Calculated properties

[r²SCAN] Sr2AlSbO5 in P4/nmm: formation energy = -2.66 eV per atom
[r²SCAN+U+rVV10] IrRuO5 in P2_1/c, no. 14: formation energy = -0.82 eV per atom
[r²SCAN+rVV10] MoSr2O5 in P2_12_12_1, no. 19: formation energy = -2.89 eV per atom
[r²SCAN+rVV10] Zr3O5Se in R-3m: formation energy = -3.38 eV per atom
[r²SCAN] In2SiO5 in P2_1/c, no. 14: formation energy = -2.21 eV per atom
[r²SCAN+rVV10] BeHgSe2 in Pca2_1, no. 29: formation energy = -0.57 eV per atom
[r²SCAN] Gd2TaO5 in Pnma: formation energy = -3.40 eV per atom
[r²SCAN+rVV10] alpha-Cu2P2O7 in C2/c: formation energy = -1.85 eV per atom
[r²SCAN] Gd2Ge2O7 in P1: formation energy = -2.77 eV per atom
[r²SCAN] Pd6CoB3 in P6_3mc, no. 186: formation energy = -0.19 eV per atom
[r²SCAN] 1T-palladium ditelluride: formation energy = -0.33 eV per atom; vs experimental value: formation enthalpy = -75.75 kJ/mol (298.15 K, solution calorimetry)
[r²SCAN] Sn2AlCu in I4/mmm, no. 139: formation energy = 0.09 eV per atom